{"compound": "tetragonal Cu2Ru3Mo", "space_group": "#123", "method": "mBEEF", "DOS within ~0.2 eV of E_F [states/eV per atom]": 1.298}
{"compound": "monoclinic CuC4N2H4Cl2", "space_group": "#12", "system": "6 GPa", "method": "HSE06+D3(BJ)", "theoretical bandgap energy [eV]": 2.6}
{"compound": "Sr2LuSbO6", "space_group": "C2/m", "method": "SevenNet-0 (machine-learned potential)", "ΔH_f [eV atom⁻¹]": -2.8}
{"compound": "tetragonal TiZrBa2N4", "space_group": "#99", "system": "+1.2% (001) biaxial strain", "method": "LAK", "E(ε) − E(0) [meV/atom]": 3.169, "mean biaxial stress (tension positive) [GPa]": 2.487}
{"compound": "rhombohedral NaGeP", "space_group": "#160", "method": "GGA-PBEsol", "static k value": 14}
{"compound": "rhombohedral VCu3S3Se", "space_group": "#160", "method": "r²SCAN", "hole effective mass (harmonic mean over directions) [m_e]": 0.684}
{"compound": "trigonal Ga3InNSb3", "space_group": "#156", "method": "revTPSS", "DOS within ~0.2 eV of E_F [states/eV per atom]": 0.240}
{"compound": "monoclinic HfTl2Br6", "space_group": "#12", "method": "GGA-PBEsol", "hole effective mass (harmonic mean over directions) [m_e]": 1.307}
{"compound": "tetragonal Si6MoWCo4", "space_group": "#139", "method": "revTPSS", "remark": "doubtful: it includes the strain energy of another functional's geometry", "ΔH_f [eV atom⁻¹]": -0.4}
{"compound": "orthorhombic ZnRhMg", "space_group": "#38", "system": "+1% (100) biaxial strain", "method": "r²SCAN", "lowest optical phonon frequency at Γ (imaginary shown as negative) [1/cm]": 80.81}
{"compound": "monoclinic MoSrF6", "space_group": "#12", "method": "r²SCAN", "remark": "doubtful: it relaxed to a cell whose proportions differ from the given one's by over 8%", "volume [Å3/atom]": 14}
{"compound": "rhombohedral Al4CdAs4Se", "space_group": "#160", "method": "r²SCAN", "calculated density [g/cm3]": 4.171, "average nearest-neighbor distance [Å]": 2.465, "lattice parameter a [Å]": 4.050, "unit-cell parameter c [Å]": 50.36, "average nearest-neighbor distance at the 4-coordinate Se site [Å]": 2.585}